PET-OMat-S (machine-learned potential) gives AlFe6AsN2 [I-42m] a bulk modulus of 132 GPa. PBEsol predicts that NiPd [R-3m] has a density of states within about 0.2 eV of the Fermi level of 1.542 states/eV per atom, a mean Fermi velocity of 3.009 10⁵ m/s, a spin polarisation near the Fermi level of -75.27 % and a largest spin moment on one atom of 0.798 μB. PET-OMAD-S (machine-learned potential) predicts that ZnCdSSe [P3m1] has a formation energy of -0.66 eV per atom. r2SCAN+D3(BJ) predicts that a sheet of PAsO4 [Pnma] (2 layers) has a mean distance to the nearest neighbour of 1.575 Å, a height between the outermost atoms of 9.249 Å and a mean spacing of the layers of 4.131 Å. PBE gives ordered Hf0.5Zr0.5O2 (010) [Pmmn] (7.2 Å thin film) a calculated smallest direct gap of 3.673 eV. PET-MAD-S 1.6+D3(BJ) (machine-learned potential) predicts that MgCa3Cl8 [C2/m] has a shear modulus (Hill average) of 11.67 GPa, a Young's modulus (Hill average) of 29.35 GPa, a highest zone-centre vibration of the computed cell of 315.1 cm⁻¹, an energy of mixing from MgCl2 and CaCl2 in the P-3m1 structure of 13.91 meV/atom and a Poisson's ratio (Hill average) of 0.257. PBEsol predicts that MnFeSSe (11-20) [R3m] (7.0 Å thin film) (remark: doubtful) has a work function of 4.67 eV. revPBE gives a neutral N vacancy in a sheet of hafnium nitride iodide (24-atom simulation cell, biaxially strained in-plane by -2%) (remark: doubtful) a net spin moment of the cell of 0.005 μB and a largest spin moment on one atom of 0.001 μB. r²SCAN gives Cr2Hf [P6_3/mmc] a density of states within about 0.4 eV of the Fermi level of 0.751 states/eV per atom. PBEsol gives tin monosulfide (010) [Pnma] (8.0 Å thin film) a mean distance to the nearest neighbour of 2.553 Å, a distance between the film's outermost nuclei of 5.898 Å and a shortest distance between two atoms of 2.509 Å. PBE gives AuCoSe4 (010) [P2_1/c] (12.0 Å thin film) a work function of 5.06 eV. PBEsol predicts that a neutral C vacancy in otavite (cadmium carbonate) (vs. pure elements, 30 atoms/cell) has a formation energy of 6.47 eV.